According to DD-PBE0, H_i in a-In-Ga-Zn-O (In:Ga:Zn = 3:1:1) (average over sites) (remark: a learned potential made the glass; not checked against measurements; only 6 of 32 sites gave a value; a larger cell would probably lower r2SCAN's barrier at most sites) has an easiest single-hop barrier for conversion of metal-bound hydrogen to hydroxyl, charge state -1 of 0.79 eV.

At the HSE06 (relaxed in HSE06) level, an O vacancy holding one H in amorphous InGaZnO4 (cooled at 270 K/ps) (mean over sites) (remark: a learned potential made the glass; not checked against measurements; in r2SCAN it would probably ionise first at some sites) shows an easiest single-hop barrier for conversion of metal-bound hydrogen to hydroxyl, charge state +1 of 1.34 eV and a ΔE‡ of the lowest-barrier H hop among metals, defect charge +1 of 1.46 eV.

At the HSE06 (relaxed in HSE06) level, H_O (one H on an O site) in amorphous In-Ga-Zn oxide with In:Ga:Zn = 1:1:4 (average over sites) (remark: a learned potential made the glass; not checked against measurements; in r2SCAN it would probably ionise first at some sites) shows an easiest single-hop barrier for conversion of metal-bound hydrogen to hydroxyl, charge state +1 of 1.37 eV and a ΔE‡ of the lowest-barrier H hop among metals, defect charge +1 of 1.83 eV.

At the HSE06 level, an O vacancy binding two H atoms in amorphous In-Zn-O (In:Zn = 1:5) (average over sites) (remark: a learned potential made the glass; not checked against measurements; a larger cell would probably lower r2SCAN's barrier at most sites) shows a metal-to-oxygen transfer barrier for one of two metal-bound H (lowest single hop, giving M–H and OH, charge state 0) of 1.19 eV.